## polar orthorhombic (Pca21) HfO2 with Y on 6.25% of the cation sites and compensating vacancies on 1.56% of the O sites, with the dopants filling adjacent cation planes in turn, normal to the polar phase's c axis, stress-free, Hf30Y2O63 cell
r2SCAN+rVV10 results
mean polar displacement of the anions from their fluorite sites: 0.277 Å

## polar orthorhombic (Pca21) HfO2 with Ti on 6.25% of the cation sites, (111) film, εxx = εyy = -2%, single SQS cell (Hf30Ti2O64)
r2SCAN+rVV10 results
mean polar displacement of the anions from their fluorite sites: 0.301 Å

## polar orthorhombic (Pca21) Hf0.5Zr0.5O2, (101) film at -3% biaxial strain, one quasi-random Hf16Zr16O64 cell
r2SCAN+rVV10 results
mean polar displacement of the anions from their fluorite sites: 0.308 Å

## Pca2₁ ZrO2 with 6.25% K on cation sites, compensated by vacancies on 4.69% of O sites, relaxed lattice parameters and positions (zero stress), one Zr30K2O61 SQS, no configurational averaging
r2SCAN+rVV10 results
remark: a more distorted form of the stress-free polar phase is lower
mean polar displacement of the anions from their fluorite sites: 0.302 Å